Calculated properties

- HF-mediated Si–O bond hydrolysis in Si(OH)F2–OSiH3 (SiO2 cluster model) in water, 3 further explicit waters, etchant at 1 mol/L, associative path: ωB97M-V/C-PCM//B3LYP-D4 (remark: this method missed its lab check; the change with temperature is unreliable) log10 of the pseudo-first-order Eyring rate constant per bond in s⁻¹ at 80 °C and 1 mol/L etchant 1.8
- aqueous cleavage of the Si-O bond of Si(OSi(OH)3)2(OH)-OSi(OH)3 (a cluster model of SiO2) by acid hydrolysis with H3O⁺, 3 further explicit waters, etchant at 1 mol/L, associative path: ωB97M-V/C-PCM//B3LYP-D4 (remark: this method missed its lab check; the change with temperature is unreliable; probably too high, as the hydronium must stay beside the bond) log10 of the pseudo-first-order Eyring rate constant per bond in s⁻¹ at 80 °C and 1 mol/L etchant -3.8, log10 of the pseudo-first-order Eyring rate constant per bond in s⁻¹ at 160 °C and 1 mol/L etchant -2.9